First-principles data

At the SCAN level, Mg3ZnSe2S2 in P4/mmm (remark: doubtful: it includes the strain energy of another functional's geometry) shows a mixing enthalpy with respect to Pm-3m Mg3ZnS4 and Pm-3m Mg3ZnSe4 of 13.51 meV per atom.